Calculated properties

crystal, symmetry, theory, shear modulus [GPa], Young's modulus [GPa]
Zr32O9N27, R-3m, DFT-r2SCAN, 101, 242